Calculated properties

Crystal, Space group, System, Theory, Remark, Result, experiment
Ga2SiTe, I-42d, (110) surface, band alignment in G0W0 (on r2SCAN's bands), -, ionisation energy by G0W0 at the most stable face 5.52 eV; electron affinity by G0W0 at the most stable face 3.96 eV, -
AgGaTe2, I-42d, (110) surface, band alignment in G0W0 (on r2SCAN's bands), -, ionisation energy by G0W0 at the most stable face 5.80 eV; electron affinity by G0W0 4.52 eV, -
cubic AlN(110) slab, F-43m, -, band alignment in G0W0 (on r2SCAN's bands), -, ionisation energy by G0W0 at the most stable face 7.68 eV; electron affinity by G0W0 2.33 eV, "AlN (P63mc): ionisation energy = 9.5 eV (air-exposed epitaxial film, unchanged after sputter and anneal, synchrotron ARUPS), electron affinity = 1.9 eV"
rubidium aluminum fluoride (RbAlF4), P4/mbm, (001) face, band alignment in G0W0 (on r2SCAN's bands), -, ionisation energy by G0W0 at the most stable face 9.24 eV; electron affinity by G0W0 at the most stable face -3.18 eV, -
Rb2SnAs2Se6(0001) slab, P-3, -, band alignment in G0W0 (on r2SCAN's bands), -, ionisation energy by G0W0 at the most stable face 4.64 eV; electron affinity by G0W0 3.24 eV, -
pyrochlore Y2Pt2O7(110) slab, -, -, band alignment in G0W0 (on r2SCAN's bands), -, ionisation energy by G0W0 at the most stable face 6.45 eV; electron affinity by G0W0 3.31 eV, -
barium tin sulfide (Ba4SnS5), R-3m, (0001) face, band alignment in G0W0 (on r2SCAN's bands), the crystal distorts in a learned potential, ionisation energy by G0W0 at the most stable face 5.91 eV; electron affinity by G0W0 at the most stable face 3.52 eV, -
Li2O, Fm-3m, (111) surface, band alignment in G0W0 (on r2SCAN's bands), -, ionisation energy by G0W0 at the most stable face 6.02 eV; electron affinity by G0W0 at the most stable face -2.17 eV, -